RuRh3Ga4 (space group P4/mmm) / PET-OMAD-S (machine-learned potential) / bulk modulus K 192 GPa
LaScGa2 (space group P4/mmm) / PET-OMat-S (machine-learned potential) / bulk modulus K 62 GPa
B7N5As2 (space group I-4m2) / MACE-MPA-0 (machine-learned potential) (remark: doubtful: it relaxed to a cell whose proportions differ from the given one's by over 8%) / bulk modulus K 279 GPa
LuZrGe4 (space group Pm, No. 6) / PBEsol (remark: doubtful: it relaxed to a cell whose proportions differ from the given one's by over 8%) / bulk modulus K 100 GPa